Computed values

compound & system & theory & W 5d share of the orbital emptied by vertical ionization [%] & Cl 3p share of the orbital emptied by vertical ionization [%] & F 2p share of the orbital emptied by vertical ionization [%] & share of the orbital emptied by vertical ionization that lies outside the free atoms' occupied shells [%] & root-mean-square radius of the orbital emptied by vertical ionization [Å] \\
\hline
gaseous WF2Cl2 & name: dichlorodifluorotungsten & ωB97M-V//ωB97X-D3(BJ) & 66 & 18 & 12 & 4 & 1.5 \\